{"compound": "La2Ru2Sn intermetallic", "space_group": "C2/c, No. 15", "method": "r²SCAN", "first-neighbor distance r(Ru–Ru) [angstrom]": 2.44, "d_NN(Ru–Sn) [angstrom]": 2.79, "d_NN(La–Ru) [angstrom]": 3.07}
{"compound": "Zr2Mo4C3As3", "space_group": "C2/c, No. 15", "method": "r²SCAN", "d_NN(Mo–C) [angstrom]": 2.15, "d_NN(Zr–C) [angstrom]": 2.29, "d_NN(Mo–As) [angstrom]": 2.69}
{"compound": "La4Ga intermetallic", "space_group": "P-42_1c, No. 114", "method": "r²SCAN", "d_NN(La–Ga) [angstrom]": 3.16}
{"compound": "rubidium barium lead sulfide (Rb2BaPb2S4)", "space_group": "C2/m, No. 12", "method": "r2SCAN+rVV10", "d_NN(Pb–S) [angstrom]": 2.61, "d_NN(Ba–S) [angstrom]": 3.11, "d_NN(Rb–S) [angstrom]": 3.36}
{"compound": "barium silver germanide (Ba2AgGe3)", "space_group": "Fmmm, No. 69", "method": "r²SCAN", "first-neighbor distance r(Ge–Ge) [angstrom]": 2.50, "d_NN(Ag–Ge) [angstrom]": 2.61, "d_NN(Ba–Ge) [angstrom]": 3.48, "d_NN(Ba–Ag) [angstrom]": 3.57}
{"compound": "Cu6FeGeSe8", "space_group": "F-43m, No. 216", "method": "r²SCAN", "d_NN(Fe–Se) [angstrom]": 2.36, "d_NN(Cu–Se) [angstrom]": 2.37, "d_NN(Ge–Se) [angstrom]": 2.41}
{"compound": "thallium cadmium cobalt fluoride (Tl2CdCoF6)", "space_group": "P2/m, No. 10", "method": "r2SCAN+U", "d_NN(Co–F) [angstrom]": 2.03, "d_NN(Cd–F) [angstrom]": 2.15, "d_NN(Tl–F) [angstrom]": 3.01}
{"compound": "TiTaW14 intermetallic", "space_group": "Cmmm, No. 65", "method": "r²SCAN", "first-neighbor distance r(W–W) [angstrom]": 2.72, "d_NN(Ta–W) [angstrom]": 2.75, "d_NN(Ti–W) [angstrom]": 2.75}
{"compound": "MnPtAu6 intermetallic", "space_group": "C2/m, No. 12", "method": "r²SCAN", "first-neighbor distance r(Au–Au) [angstrom]": 2.85, "d_NN(Mn–Au) [angstrom]": 2.86, "d_NN(Pt–Au) [angstrom]": 2.88}
{"compound": "potassium cerium titanium sulfide (K4Ce3TiS8)", "space_group": "R-3m, No. 166", "method": "r2SCAN+rVV10", "d_NN(Ti–S) [angstrom]": 2.63, "d_NN(Ce–S) [angstrom]": 2.83, "d_NN(K–S) [angstrom]": 3.14}
{"compound": "yttrium manganese carbide (Y2MnC2)", "space_group": "C2/m, No. 12", "method": "r²SCAN", "d_NN(Mn–C) [angstrom]": 1.91, "d_NN(Y–C) [angstrom]": 2.40}
{"compound": "BaPd2BiAs", "space_group": "P21/m", "method": "r²SCAN", "d_NN(Pd–As) [angstrom]": 2.57, "d_NN(Pd–Bi) [angstrom]": 2.74, "d_NN(Ba–As) [angstrom]": 3.39}
{"compound": "SrMg5Al2", "space_group": "Immm", "method": "r²SCAN", "d_NN(Mg–Al) [angstrom]": 2.79, "d_NN(Sr–Al) [angstrom]": 3.42}
{"compound": "strontium mercury rhenium oxide (SrHgRe2O8)", "space_group": "C2/m, No. 12", "method": "r2SCAN+rVV10", "d_NN(Re–O) [angstrom]": 1.71, "d_NN(Sr–O) [angstrom]": 2.48, "d_NN(Hg–O) [angstrom]": 3.14}
{"compound": "Mg4Cu2In3", "space_group": "C2/m", "method": "r²SCAN", "d_NN(Cu–In) [angstrom]": 2.70, "d_NN(Mg–Cu) [angstrom]": 2.72}
{"compound": "Po2Se3S", "space_group": "C2/m", "method": "r2SCAN+rVV10", "d_NN(Po–S) [angstrom]": 2.75, "d_NN(Po–Se) [angstrom]": 2.86}